First-principles data

We ran r2SCAN+rVV10 on an isolated Ru adatom on Cu(100) whose top layer contains Ni at a fraction of 1/4 (remark: the added element's arrangement is assumed) and found that its nearest-neighbor Cu distance at the saddle point of the minimum-barrier hop is 2.34 Å, its height h at the TS of the most favorable hop, above the top atom of the clean surface is 1.78 Å, its Bader charge at the transition state for the most favourable hop is 0.10 e and its absolute Hirshfeld spin moment of the adatom at the saddle point of the easiest hop is 2.66 Bohr magnetons.